Calculated properties

* Ti₃C₂Bi(0001) surface (space group P6₃/mmc): r²SCAN+rVV10 surface energy γ 0.8 J m⁻²
* ordered K₀.₅Na₀.₅AgZnSiO₄(011̄) surface (space group P1): DFT-r2SCAN surface energy γ 0.7 J m⁻²
* LaBiO2Te (space group I4mm), (001) surface: r²SCAN+rVV10 (remark: may be polar) surface energy γ 0.9 J m⁻²
* GaMo₂Si₃(001) surface (space group P4mm): DFT-r2SCAN surface energy γ 1.7 J m⁻²
* CuRb₁₇C₁₈O₁₈N₁₈(100) surface (space group C2): DFT-r2SCAN surface energy γ 0.4 J m⁻²
* TiHf₅Ba₆O₁₈(011) surface (space group Amm2): DFT-r2SCAN surface energy γ 1.2 J m⁻²
* Ga₂Ni₂Ge(011̄2) surface (space group P3m1), spin-paired calculation: DFT-r2SCAN surface energy γ 1.2 J m⁻²
* V₃InAg₂Ca₂O₁₂(010) surface (space group Cc): DFT-r2SCAN surface energy γ 0.6 J m⁻²
* MoCuO₄(001) surface (space group Imma): r²SCAN+U+rVV10 surface energy γ 0.3 J m⁻²
* olivine-type SnCa₂S₄(112) surface: r²SCAN+rVV10 surface energy γ 0.7 J m⁻²
* In2Ge2O7 (space group Fd-3m), (111) surface: DFT-r2SCAN (remark: may be polar) surface energy γ 1.6 J m⁻²
* SnSrTe₂(010) surface (space group Pm): DFT-r2SCAN surface energy γ 0.4 J m⁻²
* W₂Sc₂Ba₃O₁₂(310) surface (space group Pn3̄m): DFT-r2SCAN surface energy γ 1.1 J m⁻²
* Y2BiO2 (space group I4/mmm), (101) surface: DFT-r2SCAN surface energy γ 0.8 J m⁻²
* Ga₃Cs₃Te₂S₄(010) surface (space group C2/c): DFT-r2SCAN surface energy γ 0.1 J m⁻²
* Ac₃Sb₂N(100) surface (space group Pnma): DFT-r2SCAN surface energy γ 0.8 J m⁻²
* Co₄Fe₅Si(112̄0) surface (space group R3̄m): DFT-r2SCAN surface energy γ 2.6 J m⁻²
* GeS₂(112̄2) surface (space group P3₂21): r²SCAN+rVV10 (remark: may be polar) surface energy γ 0.4 J m⁻²
* SnGe₄Si(001) surface (space group P4₂/n): r²SCAN+rVV10 surface energy γ 1.0 J m⁻²
* In₂CdS₄(110) surface (space group Imma): DFT-r2SCAN surface energy γ 0.5 J m⁻²
* Nb3Co3CuInSn2 (space group Imm2), (132) surface, no spin: DFT-r2SCAN (remark: may be polar) surface energy γ 2.0 J m⁻²
* Al₃CuLu₂(022̄1) surface (space group R3̄m): DFT-r2SCAN surface energy γ 1.5 J m⁻²
* Ta3B2 (space group P4/mbm), (301) surface: DFT-r2SCAN surface energy γ 3.5 J m⁻²
* AlBe₂CuTe₄(101) surface (space group I4̄2m): r²SCAN+rVV10 surface energy γ 0.6 J m⁻²
* ThNdB₂CN₃(0001) surface (space group R32): DFT-r2SCAN (remark: may be polar) surface energy γ 1.5 J m⁻²
* InPt(111̄) surface (space group C2/m): DFT-r2SCAN surface energy γ 1.1 J m⁻²
* Ni₅Ti₄Sb₅(310) surface (space group I4̄), spin-paired calculation: DFT-r2SCAN surface energy γ 1.6 J m⁻²
* RbReO4 (space group Pbcn), (101) surface: DFT-r2SCAN surface energy γ 0.2 J m⁻²
* SnAl₂BeN₄(230) surface (space group Pc): DFT-r2SCAN (remark: may be polar) surface energy γ 2.1 J m⁻²
* CuSr₂O₂Cl(0001) surface (space group R3̄m): DFT-r2SCAN surface energy γ 0.6 J m⁻²
* TaNaSe₂(0001) surface (space group P6₃/mmc), another termination: DFT-r2SCAN (remark: may be polar) surface energy γ 0.9 J m⁻²
* Al₃CdLiAs₄(221) surface (space group P4̄3m): DFT-r2SCAN (remark: may be polar) surface energy γ 0.9 J m⁻²